Simulation summary

We ran HSE06 on the tungsten arsenide WAs$_{2}$ (#12) (under uniaxial strain of +3% in the [010] direction, other dimensions fixed) and found that its lowest zone-center optical phonon frequency (negative if imaginary) is 118.5 cm^-1.
We ran r²SCAN+D3(BJ) on NbZnI4 (C2/m) (on the lattice of NbCdI4) and found that its lowest zone-center optical phonon frequency (negative if imaginary) is 51.11 cm^-1.
When intermetallic AuAgIn$_{4}$ (#123) is calculated with PBEsol, the lowest zone-center optical phonon frequency (negative if imaginary) is 53.95 cm^-1.
When Sr$_{4}$Au$_{4}$As$_{3}$P (#44) (-0.5% (001) biaxial strain) is calculated with MACE-MPA-0 (machine-learned potential), the lowest zone-center optical phonon frequency (negative if imaginary) is 20.71 cm^-1.
We ran r2SCAN on Sn3Pb3Si2 (P3m1) (-0.5% biaxial strain in the (0001) plane) and found that its lowest zone-center optical phonon frequency (negative if imaginary) is 19.72 cm^-1.
When NbAu2Ag (P4/mmm) is calculated with PET-OMAD-S (machine-learned potential), the lowest zone-center optical phonon frequency (negative if imaginary) is 74.89 cm^-1.
We ran r2SCAN on the silver tin selenide Ag$_{2}$SnSe$_{3}$ (#44) and found that its lowest zone-center optical phonon frequency (negative if imaginary) is 16.08 cm^-1.
We ran r2SCAN on Nb4Mo (I4/m) (+1% biaxial strain in the (001) plane) and found that its lowest zone-center optical phonon frequency (negative if imaginary) is 161.2 cm^-1.
When beta-MoB (#63) (+1.6% (001) biaxial strain, out-of-plane dimension fixed) is calculated with r2SCAN, the lowest zone-center optical phonon frequency (negative if imaginary) is 177.0 cm^-1.
We ran r2SCAN on Nb$_{8}$AsP$_{7}$ (#35) and found that its lowest zone-center optical phonon frequency (negative if imaginary) is 92.28 cm^-1.
When the lanthanum scandium sulfide La$_{3}$ScS$_{4}$ (#65) is calculated with PBEsol, the lowest zone-center optical phonon frequency (negative if imaginary) is 84.61 cm^-1, the electron-phonon interaction constant lambda is 0.465 and the electronic mean free path at T = 300 K is 5.968 nm.
We ran PET-OMat-S (machine-learned potential) on intermetallic YZr$_{5}$Al$_{4}$ (#123) and found that its lowest zone-center optical phonon frequency (negative if imaginary) is 48.07 cm^-1.
We ran PBEsol on the lithium beryllium silicide Li$_{2}$BeSi (#216) and found that its lowest zone-center optical phonon frequency (negative if imaginary) is 341.2 cm^-1 and its birefringence (n$_{e}$ − n$_{o}$) is 0.000.
When Sc2ZrO (Cmmm) is calculated with SevenNet-0 (machine-learned potential) (remark: doubtful: it relaxed to a cell whose proportions differ from the given one's by over 8%), the lowest zone-center optical phonon frequency (negative if imaginary) is 125.2 cm^-1.
We ran r2SCAN on ZnAg2TiS4 (I-4) and found that its lowest zone-center optical phonon frequency (negative if imaginary) is 36.14 cm^-1, its ⟨ε$_{∞}$⟩ is 7.514 and its orientationally averaged refractive index in the long-wavelength limit is 2.741.
We ran r2SCAN on Ba$_{4}$N$_{2}$HI (#166) (+2.25% strain applied along the [0001] axis) and found that its lowest zone-center optical phonon frequency (negative if imaginary) is 22.71 cm^-1, its ⟨ε$_{∞}$⟩ is 5.601 and its orientationally averaged refractive index in the long-wavelength limit is 2.367.